Within r2SCAN+SOC, monoclinic Ga2Au4Y3 (110) [#12] (8.2 Å thick film) is found to have a N(E) within ~0.2 eV of EF of 0.582 states/eV per atom. The (001) surface of ScMn4P2 [P42/mnm] (9.1 Å film) was studied in LDA (remark: doubtful), where its N(E) within ~0.2 eV of EF equals 0.865 states/eV per atom. tetragonal SnTi3C (100) [#127] (11.8 Å thick film) was studied in HSE, where its N(E) within ~0.2 eV of EF equals 0.608 states/eV per atom. Within r²SCAN, trigonal Al3Cu3Pt4 (11-20) [#156] (8.3 Å thick film) is found to have a N(E) within ~0.2 eV of EF of 0.350 states/eV per atom. Within v2-sregTM, a (110)-oriented film of CuAgLa2 (t ≈ 8 Å, outermost Ag atoms replaced with Au) (remark: doubtful) is found to have a N(E) within ~0.2 eV of EF of 1.134 states/eV per atom. A (10-10) film of ZrNiAuAl (about 11 Å thick, with Pd for the outermost Au) was studied in GGA-PBEsol, where its N(E) within ~0.2 eV of EF equals 0.709 states/eV per atom. rhombohedral Mo6V [#166] was studied in SCAN+rVV10, where its N(E) within ~0.2 eV of EF equals 0.489 states/eV per atom. Within r²SCAN, orthorhombic InAu5Pd6 (001) [#71] (12.5 Å thick film) is found to have a N(E) within ~0.2 eV of EF of 0.379 states/eV per atom. Within vdW-DF-cx, a (100)-oriented film of Pt5Ti (t ≈ 10 Å, outermost Pt atoms replaced with Ir) is found to have a N(E) within ~0.2 eV of EF of 1.169 states/eV per atom. trigonal CoRu2 (0001) [#164] (18.9 Å thick film) was studied in r²SCAN, where its N(E) within ~0.2 eV of EF equals 1.180 states/eV per atom, its degree of spin polarisation around EF equals -12.72 % and its largest local magnetic moment (spin contribution) equals 2.049 μB. Within GGA-PBEsol, hexagonal OsScGe (10-10) [#189] (12.0 Å thick film) is found to have a N(E) within ~0.2 eV of EF of 0.508 states/eV per atom. A (10-10)-oriented film of PdCa3Ba (thickness t ≈ 14 Å (ordered-cell indices), La substitution at the outermost Ba sites) was studied in HSE, where its N(E) within ~0.2 eV of EF equals 0.877 states/eV per atom. Within vdW-DF2, orthorhombic NiMoP (001) [#62] (10.4 Å thick film) is found to have a N(E) within ~0.2 eV of EF of 0.705 states/eV per atom. Within r2SCAN+D3(BJ)-ATM, tetragonal Ga2BaGe2 [#139] is found to have a N(E) within ~0.2 eV of EF of 0.319 states/eV per atom. Within GGA-PBEsol, the (110) surface of Ti3Mo2Pt [P4/mmm] (6.7 Å film) is found to have a N(E) within ~0.2 eV of EF of 1.264 states/eV per atom. Within LDA, orthorhombic TiCuGe (010) [#62] (5.7 Å thick film) is found to have a N(E) within ~0.2 eV of EF of 0.806 states/eV per atom. Within GGA-PBEsol, orthorhombic CuAu3 [#59] is found to have a N(E) within ~0.2 eV of EF of 0.304 states/eV per atom. tetragonal Al3Ni2Nb [#123] was studied in r2SCAN+rVV10, where its N(E) within ~0.2 eV of EF equals 0.386 states/eV per atom. monoclinic TaSiC2 (010) [#8] (8.1 Å thick film) was studied in rev-vdW-DF2, where its N(E) within ~0.2 eV of EF equals 0.406 states/eV per atom. Within HSE, a (110)-oriented film of SnPd (roughly 10 angstroms thick) (remark: doubtful) is found to have a N(E) within ~0.2 eV of EF of 0.263 states/eV per atom. rhombohedral Al2NiSr [#160] was studied in r²SCAN, where its N(E) within ~0.2 eV of EF equals 0.602 states/eV per atom and its average electron speed at the Fermi level equals 4.357 10⁵ m/s. orthorhombic NiTi3 [#63] was studied in GGA-PBEsol, where its N(E) within ~0.2 eV of EF equals 1.065 states/eV per atom. tetragonal Ga2Rh3V [#123] was studied in vdW-DF-C09, where its N(E) within ~0.2 eV of EF equals 0.505 states/eV per atom. tetragonal Sc4SiPS2 [#119] was studied in LDA, where its N(E) within ~0.2 eV of EF equals 0.249 states/eV per atom. rhombohedral Mo4W8V (10-11) [#166] (7.6 Å thick film) was studied in r²SCAN, where its N(E) within ~0.2 eV of EF equals 0.815 states/eV per atom. tetragonal Al4RhRu3 (110) [#123] (10.5 Å thick film) was studied in r²SCAN, where its N(E) within ~0.2 eV of EF equals 0.733 states/eV per atom. tetragonal Ta2La3N6 (101) [#139] (4.0 Å thick film) was studied in HISS, where its N(E) within ~0.2 eV of EF equals 0.469 states/eV per atom. The (10-10) surface of In3Se [R-3m] (3.4 Å film) was studied in HSE (remark: doubtful), where its N(E) within ~0.2 eV of EF equals 0.300 states/eV per atom. tetragonal iron disilicide was studied in LDA, where its N(E) within ~0.2 eV of EF equals 0.397 states/eV per atom and its average electron speed at the Fermi level equals 2.264 10⁵ m/s. Within GGA-PBEsol, orthorhombic Hf2ScCaN4 (110) [#74] (6.9 Å thick film) is found to have a N(E) within ~0.2 eV of EF of 0.217 states/eV per atom. Within GGA-PBEsol, monoclinic Zn3Rh2Ca4 [#12] is found to have a N(E) within ~0.2 eV of EF of 0.524 states/eV per atom. Within r2SCAN+D3(BJ), a sheet of Nb2Mo3Se10 [Cm] (2 layers) is found to have a N(E) within ~0.2 eV of EF of 0.216 states/eV per atom.